First-principles data

At the r2SCAN+rVV10 level, NiRh₂ (010) [No. 59] (film 9.2 angstroms in thickness) (remark: doubtful) shows a magnetization M of 0.6 Bohr magnetons per atom.
At the r²SCAN level, the (100) surface of Au2Ag3Cu2 [Cmmm] (10.2 Å film) shows a specific surface energy of 1.1 J m-2.
At the r²SCAN level, Au at the Pd position (Au_Pd) (site 2 of 3) in Pd₃Ca₄Sb₈ [No. 115] (1 out of 6) shows a mean density of states in a window of roughly ±0.4 eV centred on E_F of 0.580 states/eV per atom.
According to PBEsol, Se at the I position (Se_I) in MgRb₂Cl₂I₂ [No. 139] (1 out of 10) has a total magnetization of the cell of 1 Bohr magnetons and a maximum local spin moment of 0.584 Bohr magnetons.
According to r²SCAN, Si₅C [No. 36] has a mean density of states in a window of roughly ±0.4 eV centred on E_F of 0.063 states/eV per atom.
At the r²SCAN level, ZrTl₂Se₃ (010) [No. 11] (film 4.0 angstroms in thickness) shows an electron affinity χ of 3.6 eV.
At the HISS level, GaMg₃ (112̄0) [No. 187] (film 6.4 angstroms in thickness) shows a mean density of states in a window of roughly ±0.2 eV centred on E_F of 0.330 states/eV per atom.
At the PBEsol level, a neutral Eu-on-Pt antisite defect (Eu_Pt) in Pt₂EuSi₂ [No. 69] (simulation box of 30 atoms) shows an average nearest-neighbor outward relaxation at the defect site of 0.255 Å and a max. displacement of host atoms of 0.298 Å.
At the r²SCAN level, ordered Mg₀.₅Hg₀.₅Se [No. 31] shows a volume per atom of 28 Å^3/atom.
At the PBEsol level, Pt₄LaSi [No. 65] shows an optical reflectivity at a wavelength of 589 nm of 60.50 %, an index of refraction at 589 nm of 2.702, an imaginary part of the refractive index at 589 nm of 3.695 and an imaginary part of the refractive index at 193 nm of 1.645.
According to LDA, the (100) surface of Cs2IrCl4Br2 [I4/mmm] (11.1 Å film) has a mean density of states in a window of roughly ±0.2 eV centred on E_F of 0.931 states/eV per atom, a DOS spin polarization near E_F of -60.97 % and a maximum local spin moment of 0.589 Bohr magnetons.
At the r²SCAN level, Ga₂Ru₂V₃ (101̄1) [No. 166] (film 3.6 angstroms in thickness) shows a work function Φ of 4.8 eV.
According to HSE06, zirconium(IV) nitride (112̄0) [No. 166] (film 6.8 angstroms in thickness) has a calculated smallest direct gap of 2.212 eV. When bulk Zr3N4 (cubic Th3P4 type, I-43d) is measured, the band gap is 1.6 eV (direct; spectroscopy combined with theory, soft X-ray spectroscopy).
According to PBEsol, Te at the Sb position (Te_Sb) in AlGa₂PSb₂ [No. 8] (1 out of 10) (remark: doubtful) has a substitution energy of 0.2 eV.
According to HISS, GaIn₃ScN₅ (100) [No. 44] (film 5.2 angstroms in thickness) (remark: doubtful: it includes the strain energy of another functional's geometry) has a specific surface energy of 1.7 J m-2.
At the MACE-MPA-0 (machine-learned potential) level, Pd5PtGe8 [P2/m] shows a heat of formation of -0.3 eV atom⁻¹.
According to HISS, the (001) surface of ZrNiSi2 [Cmcm] (5.7 Å film) has a mean density of states in a window of roughly ±0.2 eV centred on E_F of 0.438 states/eV per atom.
According to HSE06, CrW₂NbN₂ [No. 99] has a maximum local spin moment of 2.333 Bohr magnetons.
At the PET-MAD-S 1.6 (machine-learned potential) level, Zn substituting for Ga in RuPdGaAl [F-43m] (1 in 8) shows a substitution energy of 0.1 eV.
According to HSE06, lanthanum(III) selenide (110) [No. 11] (film 11.3 angstroms in thickness) has a calculated smallest direct gap of 2.081 eV. In experiments on bulk La2Se3 (I-43d), the band gap is 2.3 eV.
According to HSE06, HfSc₂P₂ [No. 127] (remark: doubtful: it includes the strain energy of another functional's geometry) has a heat of formation of -1.3 eV atom⁻¹.
At the HSEsol level, Y₃Te₂S₂ (001) [No. 12] (film 21.5 angstroms in thickness) shows a calculated E_gap of 0.0 eV.
According to MACE-MPA-0 (machine-learned potential), ordered Mn₂Ga₀.₅Al₂.₅ [No. 12] has a lowest zone-centre optic mode frequency (negative when imaginary) of 103.5 cm⁻¹.
At the PBEsol level, a neutral Hf monovacancy (V_Hf) (site 1 of 3) in In₃Hf₅ [No. 65] (simulation box of 32 atoms) shows a mean density of states in a window of roughly ±0.4 eV centred on E_F of 0.798 states/eV per atom.